| crystal | space group | case | method | remark | result |
|---|---|---|---|---|---|
| ScCl* → Sc* + Cl* step on the mixed Al–Sc-terminated Al₃Sc(111) slab | - | - | r2SCAN+rVV10//rev-vdW-DF2 | the same calculation in rev-vdW-DF2 missed its lab check; the saddle has no imaginary mode on a rigid slab | forward activation barrier from the adsorbed reactant 1.10 eV |
| bare Ge(100) p(2×2) surface with tilted dimers | - | surface Ge atom (bonded to 3 Ge, and to Si of the adsorbate; 0.5 Å below the adsorbate-free surface's top heavy atom) beside reacted SiHCl3 (split into Cl2HSi (on Ge) and Cl (on Ge)), adsorption density 0.78 nm⁻² | PBEsol ΔSCF on r2SCAN+rVV10 geometries | its lab check passed, but had no case like this; a 3p hole stands in for the 3d one; other products may be lower | Ge 3d5/2 binding energy (referenced to the vacuum level of the adsorbate-free surface, calibrated to one measured line) 33.91 eV; EB(Ge 3d5/2) − EB(substrate Ge 3d5/2) 0.09 eV |
| amorphous SiO2 with 4.1 OH per nm², carrying the product of O-H* + Ru(EtCp)(dmpd) → O-Ru(EtCp)* + Hdmpd | - | reaction Ru(EtCp)* + H2 → RuH* + EtCpH, slab cell with a surface area of 1.45 nm² | rev-vdW-DF2//r2SCAN+rVV10 | not checked against measurements; one patch of a glass that a learned potential made; the precursor's own reaction is doubtful; the reference surface isn't in its lowest form; the reference surface relaxed to a lower form; the slab has a lower form | energy of the adsorbed products relative to the separated reactants -0.02 eV |
| amorphous In-Ga-Zn oxide (In:Ga:Zn = 1:1:4) | - | O atom (bonded to 2 Ga and 2 Zn at 1.87 to 2.25 Å), defect-free, quenched sample 4 | HSE06 on r2SCAN geometries | such values missed their lab check; a learned potential made the glass; the sign means little, as η is near 1 | C_Q (e²qQ/h) of ¹⁷O 2.61 MHz |
| F on O's site in amorphous Ga-Zn oxide (Ga:Zn = 1:1) | - | at an O site originally bonded to Ga at 1.88 Å, Ga at 1.88 Å, Ga at 1.97 Å | HSE06 | a learned potential made the glass; not checked against measurements; one site in one model | transition level (+1/−1) below Ec -0.07 eV |
| Ag_6 on clean InP(110) | - | not reacted with the substrate | rev-vdW-DF2 | the same calculation in r2SCAN+rVV10 missed its lab check; a larger cell may hold a lower, longer shape | energy of the heaped or upright form less the flat-lying form -0.13 eV |
| a-Si₃N₄ with 4.3 NH₂/nm² and 4.3 NH/nm² | - | reaction N-H* + HfCp(NMe2)3 → N-Hf(C5H5)(NMe2)2* + HNMe2 (HfCp(NMe2)3 = (cyclopentadienyl)tris(dimethylamido)hafnium) at a full inhibitor layer of butyltrihydroxysilane (bound by Si(nBu)(OH)3 + NH2* → SiC4H11O3* + NH3; 3.4 per nm²), less one molecule per cell,, slab cell with a surface area of 1.16 nm² | r2SCAN+rVV10 | not checked against measurements; its edge-sharing tetrahedra may be unusually reactive; one patch of a glass that a learned potential made; the reference layer relaxed to a lower form; the slab has a lower form | energy of the adsorbed products relative to the separated reactants 1.04 eV; overall reaction energy, separated reactants to separated products 0.75 eV |
| bare Si(100) p(2×2) surface with tilted dimers | - | C atom (in C2H6ClSi; bonded to 3 H and Si; one of 2 alike) of reacted SiMe2Cl2 (split into C2H6ClSi (on Si) and Cl (on Si)), adsorption density 0.85 nm⁻² | r2SCAN on r2SCAN+rVV10 geometries | other products may be lower | ground-state partial charge on C from Bader analysis -0.69 e; C Bader charge (core-hole state, incl. hole charge) -1.39 e; adsorbate's uptake of Bader electrons in response to core ionisation (overstates the charge transfer) 0.54 |
| one tin atom on an unsupported 1H-MoSe₂ monolayer with two neighbouring columns of selenium removed | - | - | rev-vdW-DF2 on r2SCAN+rVV10 geometries | the same calculation in r2SCAN+rVV10 missed its lab check | −ΔE_ads at the most stable site, relative to the free atom 3.81 eV; saddle-point energy for permeation relative to the free atom -2.46 eV; most favorable site energy, adatom on the perfect sheet as reference -2.70 eV; transition-state energy for passing through the sheet, relative to an adatom on the pristine sheet -1.35 eV |
| gaseous TiBr4⁺ | - | doublet, cation of: titanium tetrabromide | ωB97X-D3(BJ) | - | center-to-ligand d_min(Ti–Br) 2.245 Å; longest centre–ligand distance r_max(Ti–Br) 2.375 Å; Br-Ti-Br bond angle (min.) 76 deg; max. bond angle Br-Ti-Br 116 deg |
| a-InGaZnO₄ (cooling rate 3 K/ps) | - | O atom (neighbours Zn at 1.95 Å (which has 4 O), Ga at 1.97 Å (4 O), Zn at 2.02 Å (4 O), Zn at 2.18 Å (5 O)), pristine, quenched model 2, 1 eV broadening, energies calibrated against the measured ZnO peak | r2SCAN with half a core hole | such values missed their lab check; a learned potential made the glass | X-ray absorption onset E_onset at the O K edge (0.25 Mb criterion) 532.09 eV; center of gravity of the O K-edge absorption from 528 to 548 eV 538.60 eV; position of the 1st of 2 absorption peaks at the O K edge 535.1 eV; energy of the 2nd of 2 maxima in the oxygen K-edge X-ray absorption spectrum 537.9 eV |
| gaseous CrS3 | - | name: chromium trisulfide | ωB97M-V without VV10//ωB97X-D3(BJ) | spin-contaminated | permanent dipole moment (PDM) 0.75 D |
| the gas-phase dissociation SiHFBr2 → SiHFBr + Br | - | - | r2SCAN-D4//ωB97X-D3(BJ) | not checked against measurements | 0 K bond dissociation energy 3.98 eV |
| amorphous Al₂O₃ capped with amorphous HfO₂ | - | O atom (bonded to 1 Al at 1.77 Å and 2 Hf at 2.03 to 2.17 Å; 0.2 Å into the amorphous Al2O3 from the interface) in a stack | HSE06 | one small model of the interface | ground-state IAO charge of O -0.79 e |
| HfZrO₄ | Pc, monoclinic | V_O-V_Zr associate, polar orthorhombic phase, Hf and Zr in alternate (001) planes, charge -1, spin 1/2, on the O site with 1 Hf and 2 Zr at a mean 2.11 Å, about C1 symmetry, nucleus: O with 2 Hf at 2.04 to 2.14 Å and 1 Zr at 2.07 Å, 2.73 Å from the atom with the most spin | DD-PBE0 on HSE06 geometries | this charge is never the stable one | ¹⁷O A_iso -3.56 MHz; anisotropic ¹⁷O hyperfine coupling constant b (A∥ = a + 2b) -2.89 MHz; eQV_zz/h at the ¹⁷O nucleus 2.10 MHz; net spin within the atom's Voronoi cell 0.015 electrons |
| clean copper (111) surface | - | tetrakis(ethylmethylamido)hafnium adsorbed on a full inhibitor layer of ethanol (bound by EtOH → C2H5O* + ½ H2; 4.7 per nm²), less one molecule per cell,, slab cell with a surface area of 1.48 nm² | r2SCAN+rVV10 | - | minimum interatomic distance between H of the adsorbed molecule and Cu of the substrate surface 2.65 Å; vertical distance of the precursor's Hf above the undisturbed layer's highest heavy atom 3.0 Å; Bader charge of the adsorbate -0.02 e |
| RhAl | Pm-3m | free-standing 0.63 nm thick (110) film, 3 atomic layers, with 8 O atoms/nm² adsorbed in an ordered layer on the top face | RPBE on rescaled r2SCAN geometries | - | DOS at EF per conductor atom 0.506 states/(eV atom) |
| thermal ALD of CoSi on Co/Si-terminated CoSi(100) from Co(Me-amd)2, then SiH4, then H2 | - | doses: 10 Pa for 2 s then 100 Pa for 10 s then 100 Pa for 10 s, with 5 s purges, Me-amd: N,N'-dimethylacetamidinate | a mean-field microkinetic model on r2SCAN+rVV10//rev-vdW-DF2 (worse than guessing on published processes) | this model missed its lab check; growth from the precursor alone may be false; the precursor already loosens a ligand as it lands; the model has no sink for the precursor's carbon, so any that stays limits growth; the precursor may be bound too weakly, as this method favours another spin; the slab's lower magnetic state isn't used; unlimited, CVD-like growth from an endless supply of gas, off the film's composition, with solid Si3N4 favoured | net growth per cycle (GPC) of Co at 200 °C 14 atoms/nm²; net growth per cycle (GPC) of Si at 200 °C 28 atoms/nm² |
| germanium incorporated at one Si lattice site 2.5 Å beneath the Si-terminated (112) surface of MoSi₂ (tetragonal) | - | - | r2SCAN+rVV10 on rescaled rev-vdW-DF2 geometries | the same calculation in rev-vdW-DF2 missed its lab check on pure metals | substitutional formation energy E_form (Ge supplied by solid germanium, Si removed to solid silicon) 0.75 eV; energy change on moving the impurity to this site from an equivalent site 4.4 Å below the surface 0.15 eV |
| adsorbed ClF₃ on bare Rh(111) | - | coverage 1.01 per nm², reacted: split into Cl (on Rh) and 3 × F (on Rh), 3 Cl-F bonds opened | vdW-DF2 | - | shortest bond length between an Cl atom of the adsorbate and an Rh atom of the surface 2.54 Å |
| NdInO₃ (4H) | - | at zero stress | LDA | not checked against measurements; the 4H hexagonal cell is probably only metastable; the 4H hexagonal cell's phonons weren't tested | total energy with respect to the perovskite phase 586.9 meV per formula unit |
| Al_5 supported on hydroxylated α-Al₂O₃ (0001) with 15.3 bridging OH/nm² | - | most favorable adsorption geometry found, cluster unreacted with the surface | r2SCAN+rVV10 | this method missed its lab check; may include a change of the surface itself; rests on an intact structure that is metastable against reacting with the surface | E_(N−1) + E1 − EN (adsorbed clusters and isolated adatom) 1.98 eV |
| sinoite (Si₂N₂O) | - | Hᵢ defect, μ_tot(q = +1) = 0 μB, μ_tot(q = 0) = 1 μB | r2SCAN | a lower electronic state was found; one charge is never the lowest (negative U); from an extrapolated curve; such values missed their lab check | relaxation energy in charge state 0, from the equilibrium geometry of charge state +1 2.99 eV |
| c-BN | - | Si_B-Hᵢ associate, lowest-energy configuration for each charge state | r2SCAN | the pair may not be bound; not checked against measurements | transition level (+2/0) above Ev 1.89 eV; rate of change with pressure of ET − EV for the (+2/0) level -7 meV/GPa; pressure coefficient of the energy separation from the (+2/0) level up to the CBM 10 meV/GPa |
| Σ3 (110) twist grain boundary in bcc W | - | - | PBEsol + Landauer transport | the same calculation in r2SCAN missed its lab check | resistance–area product (RA) 1.33 fΩ m²; mean electron reflection probability 54.2 %; area-normalized Landauer conductance 0.4063 ×10¹⁵ S/m² |
| gas-phase reaction TeCl(NMe2) → TeCl + NMe2 | - | - | PBE0-D3(BJ) | - | d(Te-N) to the leaving ligand in the reactant 1.965 Å; overall Wiberg-Mayer bond order between the leaving ligand and the rest of the complex 1.02; relaxed force constant (1/compliance constant) of the scissile bond 306 N/m; Bader charge of the leaving ligand in the reactant -0.37 e; De to unrelaxed fragments 229 kJ/mol |
| amorphous ternary oxide containing indium and zinc in a mole ratio of 1 to 3 | - | O atom (bonded to 1 In and 3 Zn; 3.89 Å from the defect) at an O vacancy holding one H (charge -1; as H on metal; the missing O was bonded to 1 In and 3 Zn; nearest metals Zn at 1.5 Å, Zn at 1.8 Å, In at 2.0 Å, Zn at 2.5 Å and Zn at 3.1 Å) | r2SCAN | not checked against measurements; a learned potential made the glass; it may ionize in a larger cell; metals trap two of the electrons, and in HSE06 such forms are almost never as stable as charge +1; without the cell's charged background, about 0.2 eV higher per unit of positive charge; with the core hole its sign may differ | initial-state contribution to the O 1s binding energy shift from the average over O atoms in the defect-free film 0.06 eV; O 1s BE shift (initial state only, same atom, defective minus pristine) -0.08 eV |
| Al(CH₃)₂Cl* → Al(CH₃)₂* + Cl* on Mo(111) | - | - | optB88-vdW//rev-vdW-DF2 | this method puts whole depositions too far uphill | reaction energy with each species adsorbed separately -0.06 eV |
| the gas-phase reaction Sn(NMe2)3 → Sn(NMe2)2 + NMe2 | - | - | a collision-limit estimate on CCSD(T)//PBE0-D3(BJ) | not checked against measurements; at the collision or kT/h limit | log10(k∞,max/s⁻¹) at 400 °C 13.1 |
| missing O atom near the interface of noncrystalline Al₂O₃ with the β-Ga₂O₃(2̄01) surface | - | 1.4 Å into the amorphous Al2O3 from interface 1, total charge +1, reaction: H in the O vacancy → the vacancy + H on a nearby anion | HISS + transition-state theory with a kT/h prefactor | one path at one site in one model; the products have a lower arrangement; not checked against measurements | base-10 logarithm of the reverse rate constant (s⁻¹) including zero-point energy at 125 °C 2.0; base-10 logarithm of the reverse rate constant (s⁻¹) including zero-point energy at 400 °C 6.7 |
| an isolated pair of neutral Sc and Xe atoms | - | lowest electronic state found, relative to the separate atoms | scalar-relativistic MP2 | not checked against measurements | pair interaction energy at an interatomic distance of 2.6 Å 0.965 eV; pair interaction energy at an interatomic distance of 2.8 Å 0.566 eV; pair interaction energy at an interatomic distance of 3 Å 0.345 eV; pair interaction energy at an interatomic distance of 3.25 Å 0.185 eV; pair interaction energy at an interatomic distance of 3.5 Å 0.088 eV; pair interaction energy at an interatomic distance of 3.75 Å 0.029 eV |
| gaseous SiCl2(NCO) | - | name: dichloro(isocyanato)silicon | binary-encounter-Bethe (BEB) theory on Hartree-Fock orbitals with an ωB97M-V threshold | not checked against measurements | peak electron-impact TICS 12.3 Å²; energy of the electron-impact ionisation cross-section maximum 78 eV |